Calculated properties

crystal	space group	theory	net magnetic moment [μB per atom]
Li2MgGeSe4	Pmn21	r2SCAN+rVV10	0.0
Al4Pa	P4/mmm	r2SCAN meta-GGA	0.0